| compound | symmetry | functional | remark | formation energy referenced to the Immm phases of Ca₄MgS₅ and Ca₄MgTe₅ [meV/atom] |
|---|---|---|---|---|
| Ca₄MgTeS₄ | Immm | DFT-r2SCAN | doubtful: the cell and its end members may not have kept one structure | 47.99 |
| Ca4MgTe4S | Immm | DFT-r2SCAN | doubtful: the cell and its end members may not have kept one structure | 33.60 |
| Ca₄MgTe₃S₂ | Imm2 | DFT-PBEsol | doubtful: the cell and its end members may not have kept one structure | 57.52 |